DFT results

When a bismuth-on-tin substitution (Bi_Sn) in GeSi4Sn (I-4m2, #119) (1/5 substitution) is calculated with r²SCAN, the unit-cell parameter a is 3.994 Å, the unit-cell edge length c is 17.17 Å, the average nearest-neighbor distance at the 4-coordinate dopant site is 2.665 Å and the relative change in mean atomic volume is 0.476 %.

When a (100)-oriented surface of BaAg4Sb2 (barium silver antimonide) (P42/mnm, #136) (12.7 Å slab) is calculated with GGA-PBEsol, the computed VBM–CBM gap is 0.00 eV.

We ran revTPSS on a zirconium-on-tantalum substitution (Zr_Ta) in C15 TaV2 (Fd-3m, #227) (1/8 substitution) and found that its N(E) within ~0.4 eV of E_F is 1.405 states/eV per atom.

We ran GGA-PBEsol on MnBi2S4 (manganese bismuth sulfide) (I41/amd, #141) and found that its unit-cell parameter a is 7.861 Å and its unit-cell edge length c is 11.10 Å.

We ran GGA-PBEsol on Y4Os2Ni2SiGe7 (Cm) and found that its volume per atom is 18.0 Å³ per atom.

When a (001)-oriented surface of intermetallic Pd4Al (P213, #198) (9.9 Å slab) is calculated with r²SCAN, the surface formation energy is 1.70 J m-2.

When GdMn2Si2 (gadolinium manganese silicide) (I4/mmm, #139) is calculated with PBEsol+SOC, the computed VBM–CBM gap is 0.00 eV.

When a (10-10)-oriented surface of intermetallic Ca2MgAg3 (P-3m1, #164) (13.0 Å slab) is calculated with r²SCAN (remark: doubtful), the N(E) within ~0.2 eV of E_F is 0.564 states/eV per atom.

When a (110)-oriented surface of intermetallic TaPt5 (C2/m, #12) (14.1 Å slab) is calculated with GGA-PBEsol, the surface formation energy is 2.50 J m-2.

When a copper-on-germanium substitution (Cu_Ge) in alpha-cristobalite germania (P41212, #92) (1/8 substitution) is calculated with r²SCAN, the M_tot per cell is 3 μB and the highest spin magnetic moment among all atomic sites is 1.109 μB.

When a neutral Rh vacancy (site 1 of 3) in Sc6Rh5Ge (Immm) (24-atom cell) is calculated with r2SCAN+D3(BJ), the N(E) within ~0.4 eV of E_F is 0.467 states/eV per atom.

We ran r2SCAN+SOC on the (100) surface of Mg2YAu (Cmcm) (10.9 Å film) and found that its electron work function is 3.56 eV.